Calculated properties

* hydroxylated m-ZrO₂(1̄11) at a bridging OH coverage of 4.5 nm⁻², surface Zr atom (bonded to 6 O, and to N of the adsorbate; 1.6 Å below the adsorbate-free surface's top heavy atom) beside intact adsorbed NF3, coverage 0.75 per nm²: r2SCAN on r2SCAN+rVV10 geometries (remark: at best metastable, as a reacted form is lower) initial-state Bader charge of Zr (no core hole) 2.62 e, QTAIM charge of Zr in the presence of the core hole, including the hole's charge 2.67 e
* HfO₂ (amorphous, F coverage 6.7 nm⁻²), band of the symmetric Hf-F stretch of F bonded to two Hf (one mode per cell), 1.2 nm² cell: rev-vdW-DF2 (remark: such values missed their lab check in r2SCAN+rVV10; one small patch, and a learned potential made the glass) harmonic frequency 486 cm⁻¹
* V_O–Cl complex near the a-ZrO₂/a-Al₂O₃ interface, 0.1 Å into the amorphous Al2O3 from interface 1: DFT-r2SCAN (remark: one site in one model; shallow levels aren't counted) equilibrium trap charge state with E_F at E_v of a-ZrO₂ 1 e, charge state of lowest formation energy at the conduction band minimum of amorphous ZrO₂ 0.00 e
* zinc-blende InP (F-43m), Si on In's site next to a vacancy of P, in its lowest form at each charge: DFT-HSE06 (remark: a charge isn't stable at this strain) hydrostatic strain-induced shift in formation energy for charge state q = +1 at ΔV/V = +1.5%, with E_F at the valence band maximum 130 meV, ΔE_f at +2% biaxial strain in the (001) plane, lowest-energy defect orientation, q = +1, E_F = E_VBM 222 meV